Computed values

Ga1 In1 Se3 [No. 12], ultrathin sheet, 2-layer slab
functional: r²SCAN
calculated band gap: 1.30 eV

H1 Ho1 O1 [No. 216]
functional: HSE
largest spin moment on one atom: 3.927 μB

Pt3 S5 Se1, Sb incorporated on the Pt sublattice (next to 6 S) in a sheet, on 1 of 9 sublattice sites
functional: r²SCAN
net spin moment of the cell: 1 μB
largest spin moment on one atom: 0.102 μB

Fe7Rh [Im-3m]
functional: OFR2
density of states within about 0.4 eV of the Fermi level: 0.859 states/eV per atom
spin polarisation near the Fermi level: -8.22 %
largest spin moment on one atom: 2.677 μB

Mn4 P2 Sc1 (100) [No. 136], d_slab = 13.5 Å
functional: r2SCAN-L
remark: doubtful
work function: 4.75 eV

Al2 Cu1 La1 Ni1 [No. 129]
functional: r²SCAN
energy of formation: -0.46 eV per atom

ordered Mg0.2Cd0.8O [No. 82]
functional: HSE
calculated widest gap near the Fermi level: 1.639 eV
calculated gap between filled and empty levels: 1.639 eV

Ga2 Mn1 Rh3 [No. 164], neutral vacant Ga site, relative to the pure elements, supercell of 36 atoms
functional: GGA-PBEsol
defect formation energy: 3.21 eV